PBEsol run on Cu3Sb [I4/mmm], on the lattice of Ni3Sb finished: resistivity from phonons at 300 K (in the basal plane) = 6.192 μΩ cm, resistivity from phonons at 300 K (along c) = 6.486 μΩ cm, electron-phonon coupling constant λ = 0.337, electrons' mean free path at 300 K = 12.94 nm